DFT results

Crystal, Symmetry, Case, Theory, Result
tetragonal ordered Al₀.₅In₀.₅O, I4mm, -2% uniaxial strain along [110], MACE-MPA-0 (machine-learned potential), total energy per atom referenced to zero strain 4.594 meV per atom; applied uniaxial stress (σ > 0 for tension) -4.797 GPa
monoclinic InGa₂BAsP₃, Cm, -, PET-OMat-S (machine-learned potential), longitudinal sound velocity vl (polycrystalline) 5.465 km s⁻¹; shear sound speed (polycrystalline) 3.137 km s⁻¹; Debye temperature (elastic) 380.7 K